DFT results

Formula  Case  Method  Remark  Lowest principal value of the saddle's elastic dipole less the ground state's orientation average (positive if it expands the crystal) [eV]  Middle principal value of the saddle's elastic dipole less the ground state's orientation average (positive if it expands the crystal) [eV]  Highest principal value of the saddle's elastic dipole less the ground state's orientation average (positive if it expands the crystal) [eV]
rutile tin dioxide  diffusion of interstitial sodium, path: the lowest for long-range travel along one line, charge +1  HSE  not checked against measurements  0.4  1.5  1.5